First-principles data

[r²SCAN] MgO (magnesia) (space group No. 225), fully relaxed (110)[001] shear deformation: lowest vibrational frequency of a small supercell strained 21% in shear (rigid translations removed, imaginary shown as negative) = 5.95 THz, lowest vibrational frequency of a small supercell strained 28% in shear (rigid translations removed, imaginary shown as negative) = 3.91 THz
[r²SCAN] RuAl (space group Pm-3m), in compression along [100], other stresses relaxed (remark: past the first instability in r2SCAN): lowest phonon frequency at 18% compressive strain (small-supercell wavevectors, translational modes excluded, negative if imaginary) = -1.62 THz, lowest phonon frequency at 19% compressive strain (small-supercell wavevectors, translational modes excluded, negative if imaginary) = -3.46 THz